{"formula": "GaN(1-100)–SiO2 interface structure", "case": "Ga atom (bonded to 1 O at 1.87 Å and 3 N at 1.92 to 2.07 Å; 2.8 Å from the defect's centre; 1.6 Å into the GaN from the interface) at an N vacancy with added 2 H (charge 0; spin moment 1 μB; 0.3 Å into the amorphous SiO2 from the interface) in a stack", "xc": "PBEsol ΔSCF on HSE06 geometries", "remark": "atoms' shifts narrowly missed their lab check; one small model of the interface; atoms move off their sites; a lower structure may be missing", "Ga 2p core-level shift in the initial-state approximation, relative to the average for atoms inside the GaN in the absence of the defect [eV]": 0.30, "ΔEB(Ga 2p), final-state component, referred to the average line inside the GaN in the defect-free structure [eV]": 0.23}
{"formula": "amorphous Al2O3 on amorphous InGaZnO4", "case": "Ga atom (bonded to 3 O at 1.78 to 1.89 Å and 1 N at 1.96 Å; bonded to the added N; 4.2 Å into the amorphous InGaZnO4 from the interface) at an O vacancy with added N (charge +4; spin moment 1 μB; 3.4 Å into the amorphous InGaZnO4 from the interface) in a stack", "xc": "PBEsol ΔSCF on HSE06 geometries", "remark": "atoms' shifts narrowly missed their lab check; one small model of the interface; includes a wider rearrangement of the stack; an unsure alignment; atoms move off their sites; the defect has rebonded away from its first site", "initial-state part of the defect-induced Ga 2p BE shift (same atom, with vs. without the defect) [eV]": 0.69, "final-state relaxation contribution to the Ga 2p BE shift vs. the same atom with no defect [eV]": -0.14}